At the PBE level, ordered Hf$_{0.25}$Zr$_{0.75}$C (Cmmm, No. 65) shows a ρ of 8.025 g/cc, an average nearest-neighbour interatomic distance of 2.342 Å, a lattice parameter a of 6.639 Å, a b lattice parameter of 9.390 Å, a c lattice constant of 3.320 Å and a C–neighbour distance averaged over the 6 closest atoms of 2.348 Å.

As measured, LiTaO3 (trigonal, R3c) has a density of 7.45 g/cm³ (single crystal, 298 K). According to LDA, LiTaO3 (P4/mbm) has a ρ of 7.079 g/cc, an average nearest-neighbour interatomic distance of 2.037 Å, a lattice parameter a of 5.329 Å, a c lattice constant of 3.897 Å and a Li–neighbour distance averaged over the 8 closest atoms of 2.507 Å.

At the r²SCAN+rVV10 level, ordered WTe0.5S0.5Se (Pm) shows a ρ of 8.908 g/cc, an average nearest-neighbour interatomic distance of 2.527 Å, a lattice parameter a of 5.753 Å, a b lattice parameter of 3.328 Å, a c lattice constant of 13.34 Å and a β angle of the conventional unit cell of 90.01 °.

At the r2SCAN level, Ag2PdH2 (I4/mmm) shows a ρ of 9.283 g/cc, an average nearest-neighbour interatomic distance of 1.804 Å and a ⟨d$_{NN}$⟩ for Ag of 1.982 Å.